DFT results

Formula & Space group & Theory & N(E) within ~0.4 eV of EF [states/eV per atom] & Spin polarisation of the electronic states near the Fermi level [%] & Largest on-site spin moment [Bohr magnetons] \\
\hline
Ni3In & Pm-3m & HSE & 0.330 & -17.76 & 0.570 \\